Simulation summary

DFT-PBE run on Ag, (001) film, about 8 Å thick, with Pt for the outermost Ag finished: work function = 5.7 eV
SCAN run on Al3NO3 [R-3m], neutral N interstitial, 28-atom cell finished: net spin moment of the cell = 1 μB, largest spin moment on one atom = 0.505 μB